Simulation summary

r²SCAN predicts that an oxygen divacancy (V(O)–V(O)) in O4SiZr [I4_1/amd] (charge -2, atom: Zr with 5 O at 2.14 to 2.52 Å and 1 Si at 2.69 Å, 1.7 Å from the defect) (remark: the vacancy's electrons may be shared out unevenly) has a Bader charge of Zr (ground state) of 2.03 e and a change in the Bader charge of Zr (from the perfect crystal) of -0.72 e. r²SCAN with a full core hole predicts that an O atom (neighbours Ga at 1.77 Å (which has 4 O), Ga at 1.80 Å (4 O); 2.2 Å from the defect) at an O vacancy (charge +2; the missing O was bonded to 1 In and 2 Ga; nearest metals Ga at 2.0 Å, In at 2.4 Å, Ga at 2.5 Å, Ga at 3.4 Å and Ga at 3.7 Å) in amorphous indium gallium oxide with an atomic In:Ga ratio of 1:5 (remark: such values missed their lab check; a learned potential made the glass; the structure isn't a minimum in HSE06; includes a lasting rearrangement of the glass) has a shift of the onset of the O K-edge absorption (relative to the same atom without the defect) of -1.63 eV and a shift of the centroid of the O K-edge absorption (relative to the same atom without the defect) of -0.56 eV. harmonic transition-state theory on RPBE//rev-vdW-DF2 gives Al(CH3)3* dissociation into Al(CH3)2* and CH3* on Rh(100) (remark: it probably has a faster way to split) a log10 of the backward rate constant in s⁻¹ (300 °C, per site at unit coverages) of 9.1 and a log10 of the reaction probability per collision from the gas (300 °C) of -0.2. PBE0-D3(BJ)/SMD//B3LYP-D4 predicts that silicon-germanium bond oxidation by an aqueous etchant of H2O2 plus HF in the Si(OH)3-GeH3 cluster used to model SiGe (stepwise oxidation by 1 molar preassociated etchant with 3 added explicit waters) (remark: this method missed its lab check; ωB97M-V's barriers for Ge and SiGe are far above those from measured etch rates) has a Gibbs energy barrier at 25 °C (largest rise from the reactants or any minimum reached first) of 80.0 kJ/mol and a log10 of the Eyring rate per bond in s⁻¹ (25 °C, 1 mol/L of preassociated etchant) of -1.2. HSE06-D3(BJ)//r²SCAN+rVV10 predicts that the etch step *AsH + HBr(g) → Br (on 1 In) + *AsH-H (HBr splitting its H-Br bond; once the site has reacted with 1 HBr) on bare In0.5Ga0.5As(110) (1.46 nm² cell) (remark: not checked against measurements; the alloy is an ordered stand-in) has an adsorption energy before reaction (negative if bound) of -0.76 eV and a reaction energy (from the separated reactants to the product) of -0.61 eV. r²SCAN+rVV10//rev-vdW-DF2 predicts that the surface reaction SiH2I2* → SiH2I* + I* over Si-terminated NbSi2(10-12) with a preadsorbed I density of 5.2 per nm² (supercell area of 1.53 nm²) (remark: the same calculation in rev-vdW-DF2 missed its lab check on clean surfaces' barriers; a lower path, on which other bonds change too, may exist; it binds differently on the clean surface) has an energy of the transition state less that on the clean surface, both relative to the gas of 2.12 eV. rev-vdW-DF2 gives the elementary step cyclo[CH(SiH)CHCHCHCH]_ads → Cp_ads + SiH_ads at the silicon/titanium-terminated Ti5Si3(0001) surface (remark: not checked against measurements; the program warned about an electronic state) a reaction energy (each species adsorbed separately) of -1.15 eV. DFT-LDA predicts that polar orthorhombic (Pca21) ZrO2 with Tb on 12.5% of the cation sites and compensating vacancies on 3.12% of the O sites (relaxed lattice parameters and positions (zero stress), one Zr28Tb4O62 SQS, no configurational averaging) (remark: not checked against measurements; a more distorted form of the stress-free polar phase is lower) has a lattice constant a of 5.226 Å, a lattice constant b of 5.061 Å and a lattice constant c of 5.109 Å. ωB97M-V//ωB97X-D3(BJ) predicts that the gas-phase dissociation SeMe(OtBu) → SeMe + OtBu (remark: not checked against measurements) has a bond dissociation energy at 0 K of 2.26 eV. rev-vdW-DF2 predicts that a bilayer of SnSSe (Se-Sn-S from the bottom) on SnSSe (S-Sn-Se from the bottom) sliding from AbC AcB to AbC BaC stacking (stacking notation starts at the bottom, capitals mark anions) (remark: the same calculation in r2SCAN+rVV10 missed its lab check; sensitive to the choice of valence shells) has a width of a shear domain wall (Frenkel-Kontorova model) of 3.25 nm. CCSD(T)//ωB97X-D3(BJ) gives the homogeneous gas-phase protolytic reaction between TaBr4F and HF producing TaBr3F2 and HBr (remark: the same calculation in ωB97M-V missed its lab check on transition metals' reaction enthalpies) a reaction enthalpy at 298 K of -34.1 kJ/mol. HSE gives a strontium substitutional on yttrium in trigonal FOY (remark: the host's gap may be too narrow; not checked against measurements) a transition level above valence band (+2/+1) of 0.64 eV, a transition level below conduction band (+2/+1) of 6.00 eV, a transition level above valence band (+1/-1) of 1.31 eV and a transition level below conduction band (+1/-1) of 5.33 eV. rev-vdW-DF2 predicts that the band of the bend of OH bonded to Si (mixed with the Si-O stretch of OH bonded to Si; motion of the slab's own bonds; 5 modes per cell) at the reacting site after the step O-MoOCl3* + NH3 → O-MoOCl2(NH2)* + HCl (earlier: MoOCl4 binds at O-H and loses Cl as HCl) on SiO2(101) (α-cristobalite, 4.9 single silanols/nm²) (1.6 nm² surface cell) (remark: such values missed their lab check in r2SCAN+rVV10; the product may have lower forms) has a harmonic wavenumber (intensity-weighted mean) of 965 cm-1. r²SCAN gives brittle cleavage parallel to the (101) crystallographic plane of O2Ti [P4_2/mnm] (rutile-type, interlayer spacing 0.97 Å at the cleavage plane, O as the top layer of each surface) a traction (at a rigid opening of 1.05 Å) of 18.4 GPa, a traction (at a rigid opening of 1.4 Å) of 10.8 GPa, a traction (at a rigid opening of 1.9 Å) of 4.93 GPa, a traction (at a rigid opening of 2.6 Å) of 1.63 GPa and a traction (at a rigid opening of 3.6 Å) of 0.28 GPa. LAK on r²SCAN geometries gives ZnO (P63mc) at a doping level of 2.6×10²¹ cm⁻³ (6.25% substitution of Zn by V) (periodically repeated neutral dopants, lattice constants fixed at the undoped r2SCAN values, no SOC) (remark: not checked against measurements) a theoretical mean energy of the majority-spin V d level in the gap (above the valence band edge) of 1.26 eV, a theoretical bottom of the majority-spin V d level in the gap (above the valence band edge) of 1.20 eV, a theoretical top of the majority-spin V d level in the gap (above the valence band edge) of 1.35 eV, a filling of the majority-spin V d level in the gap of 100 % and a share on V of the majority-spin V d level in the gap of 80 %. G0W0@ωB97X-D3(BJ)//ωB97X-D3(BJ) gives gaseous GaCl2(AsH3) (name: (arsine)dichlorogallium) (remark: not checked against measurements) a binding energy of occupied level 1 (counted from the highest, with levels of like energy grouped) of 8.1 eV, a binding energy of occupied level 2 (counted from the highest, with levels of like energy grouped) of 10.8 eV, a binding energy of occupied level 3 (counted from the highest, with levels of like energy grouped) of 11.0 eV, a binding energy of occupied level 4 (counted from the highest, with levels of like energy grouped) of 11.4 eV, a binding energy of occupied level 5 (counted from the highest, with levels of like energy grouped) of 11.7 eV and a binding energy of occupied level 6 (counted from the highest, with levels of like energy grouped) of 12.1 eV. PBEsol on r²SCAN geometries predicts that an extra Sn atom in amorphous Ni55W45 (relaxed from the largest voids, mean over sites) (remark: not checked against measurements; a learned potential made the glass; other atoms move most in some hops) has a solution energy at the easiest hop's saddle (against bulk Sn) of 2.59 eV. HSE predicts that the sulfur–hydrogen complex (S(Si)–H(i)) in diamond cubic Si [Fd-3m] (charge 0, spin 1/2, about C3v symmetry, nucleus: Si with 4 Si at 2.35 to 2.37 Å, 3.81 Å from the atom with the most spin, mean of 6 alike) (remark: the cell is far too small for this state) has a net spin on the atom (in its Voronoi cell) of 0.015 electrons, a net s spin on the atom (in its PAW sphere) of 0.002 electrons, a net p spin on the atom (in its PAW sphere) of 0.002 electrons and a net d spin on the atom (in its PAW sphere) of 0.001 electrons. GGA-PBEsol predicts that the band of the umbrella of CH3 bonded to three Mo (mixed with the antisymmetric deformation of CH3 bonded to three Mo; one mode per cell) at the reacting site after the step GaMe3 → GaMe2* + Me* on pristine Mo(110) (1.1 nm² surface cell) (remark: not checked against measurements; the product may have lower forms) has an infrared intensity (per cell, field normal to the surface) of 7.5 km/mol. rev-vdW-DF2 gives the transition state for diffusion of S into the stepped Ir(211) surface (1.4 S atoms/nm², between its most stable site on the surface and that up to 2.15 Å deep) (remark: the saddle leads to a state with a displaced host atom) a largest displacement of a host atom of 1.66 Å and a strain energy of the host lattice of 3.36 eV. r²SCAN ΔSCF on r²SCAN+rVV10 geometries gives a C atom (bonded to 2 O, and to Ge of the surface) of intact adsorbed CO2 on Si0.5Ge0.5(100)-p(2×2) (clean, asymmetric-dimer model) (adsorbate coverage of 0.82 per nm²) (remark: not checked against measurements; one random arrangement of the alloy) an initial-state part of the C 1s shift (relative to C bonded to 2 O in gaseous CO2) of -1.22 eV. rev-vdW-DF2 predicts that Si2Cl6/acac-covered CoSi2(111) (Si-terminated, 3.4 acac/nm²) (1.49 nm² cell, acac: acetylacetonate) (remark: this method missed its lab check on clean surfaces; the surface itself rearranges; the layer rearranges into a lower form than its reference; the layer has a lower arrangement that the search missed) has an adsorption energy (negative if bound) of -0.44 eV. r²SCAN+rVV10 gives wurtzite AlN with Mg on 16.7% of the cation sites and Si on 16.7% of the cation sites ((0001) film at -2% biaxial strain, one quasi-random Al32Mg8Si8N48 cell, uniform polarization reversal through the layered hexagonal structure) (remark: this method missed its lab check; real films switch at far lower fields) an intrinsic coercive field from the path's steepest slope (forward) of 46.9 MV/cm and an intrinsic coercive field from the path's steepest slope (backward) of 48.1 MV/cm. r²SCAN predicts that a magnesium substitutional on niobium in CNb [Fm-3m] has a Bader charge of Mg of 1.70 e, a magnetic moment of Mg of 0 μB, a relaxation volume of -0.4 Å³ and a shortest Mg-C distance of 2.26 Å. optB88-vdW//rev-vdW-DF2 gives CH3 adsorbed on Si-terminated PtSi(011) (axes b < a < c) precovered with 6.3 Cl per nm² (supercell area of 1.58 nm²) (remark: the same calculation in rev-vdW-DF2 missed its lab check on clean surfaces; the surface itself rearranges) an adsorption energy (negative if bound) of -1.81 eV and a change in adsorption energy from the clean surface (positive if weaker) of 1.18 eV. ωB97M-V//ωB97X-D3(BJ) predicts that the gas-phase dissociative electron attachment e⁻ + YH(OiPr)2 → YH(OiPr) + OiPr⁻ (remark: not checked against measurements) has a thermochemical threshold energy at 0 K of 3.31 eV. HSE gives interstitial Ti inside the layer in free-standing monolayer TiS3 (remark: the same atoms are lower as another defect; the spin is unsure; such sites, shapes and spins missed their lab check) a net spin moment (charge +1) of 3 μB. RPBE on r²SCAN geometries predicts that W solute in Mo3Si [Pm-3n] (Δμ_i ≤ 0 and vacancy E_f ≥ 0 as the only bounds on the rich limits, no limits from other compounds) (remark: the same calculation in r2SCAN missed its lab check; this route is in doubt) has an equilibrium activation energy of diffusion by Mo vacancies, from its most stable site (Mo-rich) of 5.00 eV and an equilibrium activation energy of diffusion by Mo vacancies, from its most stable site (Si-rich) of 4.59 eV. rev-vdW-DF2 predicts that vanadium on W's site in free-standing monolayer WSi2N4 (remark: such values missed their lab check) has a transition level above valence band (0/-1) of 0.49 eV, a transition level below conduction band (0/-1) of 1.59 eV and a transition level relative to the vacuum level (0/-1) of -4.86 eV. LAK on r²SCAN geometries gives an H atom (neighbours Zn at 1.75 Å (which has 3 O), In at 1.98 Å (4 O), In at 2.02 Å (4 O); nearest O at 2.55 and 2.61 Å) at an O vacancy holding one H (charge 0; as H on metal; the missing O was bonded to 3 In; nearest metals In at 1.8 Å, In at 2.0 Å, In at 2.2 Å, Zn at 3.1 Å and Zn at 3.3 Å) in amorphous InGaZnO4 of low density (4.75 g/cm³) (remark: not checked against measurements; a learned potential made the glass; it may ionize in a larger cell; this form is never the stable one in HSE06) an isotropic ¹H hyperfine coupling of 148 MHz, a principal ¹H hyperfine value (smallest in size) of 143 MHz, a principal ¹H hyperfine value (middle in size) of 144 MHz and a principal ¹H hyperfine value (largest in size) of 158 MHz. HSE gives a normal Si-O bond in the near-interface region of SiO2 on the polar faces of GaN (1.3 Å into the amorphous SiO2 from interface 1, the Ga face, (0001), of GaN against SiO2, total charge 0, reaction: Si-O + NH3 → Si-NH2 + H-O) (remark: one path at one site in one model; the molecule starts bonded to another atom; not checked against measurements) a forward barrier of 3.41 eV and a reaction energy (final less initial state) of 0.36 eV. r²SCAN with HSE06 band edges gives a cadmium substitutional on hafnium in ordered Hf0.5Zr0.5O2 [P2_1] (atomically ordered alloy) (remark: a charge may not be stable) a zero phonon line (electron capture at charge -1) of 4.58 eV, a relaxation energy (electron capture at charge -1) of 0.52 eV, a mean phonon energy (electron capture at charge -1) of 59 meV, a lower bound on the Huang Rhys factor (electron capture at charge -1) of 8.9, a classical barrier to nonradiative capture (electron capture at charge -1) of 7.85 eV and an emission width at 300 K (electron capture at charge -1) of 0.46 eV.